Simulation summary

LDA gives Va_Hf[0] (next to 4 S and 2 Se) in a sheet of HfSSe (27-atom cell) (remark: doubtful) an ionisation energy of 6.41 eV.
LDA gives N_S (next to 3 Pt) in SnPtS2Se2 in P3m1 (1 in 8) (remark: doubtful: the moment doesn't fit the electron count, so bands are partly filled on this k-mesh) a calculated energy gap between occupied and unoccupied states of 0.000 eV.
SCAN predicts that Ru_Co in beta-cobalt aluminide (25% Ru) (remark: doubtful: the average over energy may be far from the value at the Fermi level itself, and can even change the other way) has an electronic density of states near the Fermi level (within about 0.4 eV) of 0.245 states/eV per atom.
r²SCAN+D3(BJ) gives the (010) surface of ordered In0.25Ga0.75N in Cm (4.9 Å film) (remark: doubtful: it includes the strain energy of another functional's geometry) a specific surface energy of 2.08 J/m2.
PBE predicts that La4Bi3 in I-43d has a lattice parameter a of 9.888 Å.
PBEsol0 gives antimony tribromide (SbBr3) in C2/m a calculated band gap of 3.50 eV.
PET-OMAD-S (machine-learned potential) gives ScTaAlGaSi2 in C2 a V/N of 16.0 Å^3/atom.
PBEsol gives the (110) surface of VFe2Co in P4/mmm (4.0 Å film) (remark: doubtful) a calculated band gap of 0.00 eV.
PET-OMat-S (machine-learned potential) gives a neutral Ge vacancy (next to 4 Si) in SnSi2Ge3 in P3m1 (24-atom cell, from the pure elements) an E_f of 2.47 eV.
PBE predicts that Sr2HfRuO6 in I4/m has an electronic density of states near the Fermi level (within about 0.2 eV) of 0.284 states/eV per atom, a DOS spin polarization near EF of -99.17 % and a maximum local spin moment of 1.085 μ_B.
PBEsol gives the (11-20) surface of Ga2Al3As4Sb in R3m (8.2 Å film) an ionisation energy of 5.06 eV.
PBE+D3 gives a sheet of CuSnO2 in P4mm (1 layer) (remark: doubtful) an electronic density of states near the Fermi level (within about 0.2 eV) of 0.243 states/eV per atom.
WC gives the (100) surface of ordered InP0.5As0.5 in Pmn2_1 (4.3 Å film) an electron affinity (EA) of 3.61 eV.
LDA predicts that a sheet of Sn2SSe3 in Pm (1 layer) (remark: doubtful) has an ionisation energy of 6.28 eV.
LDA predicts that the (001) surface of ordered Ge0.5Si0.5O2 in P-42_1m (16.7 Å film) has an electron affinity (EA) of 5.64 eV.
PBE gives the (001) surface of tetragonal WSi2 in I4/mmm (15.6 Å film) an electronic density of states near the Fermi level (within about 0.2 eV) of 0.357 states/eV per atom.